Calculated properties

At the DFT (PBEsol) level, bulk diffusion of oxygen in bcc niobium (remark: the same calculation in r2SCAN missed its lab check) shows an Em of interstitial O of 1.08 eV.

At the DFT (PBEsol) level, O diffusion in bulk bcc Mo (remark: the same calculation in r2SCAN missed its lab check; the path in the bulk is nearly flat, and its top is unsure) shows an Em of interstitial O of 0.07 eV.